A pair made of a F atom occupying an O lattice site and a Ca atom occupying an Y lattice site (FO–CaY) in cubic yttrium oxide (space group Ia$\bar{3}$) (charge -1, spin 1/2, on the Y site with 6 O at a mean 2.28 Å, about C1 symmetry, nucleus: Y with 5 O at 2.23 to 2.35 Å and 1 F at 2.34 Å, with the most spin) was studied in HSE06 hybrid DFT (remark: hardly checked against measurements for such a metal; the orbital term is left out, and may be large; the isotropic part lacks core polarization), where its ⁸⁹Y Fermi contact coupling a$_{iso}$ equals -35.5 MHz and its axial component b of the ⁸⁹Y hyperfine tensor (where A∥ = a + 2b) equals -3.40 MHz.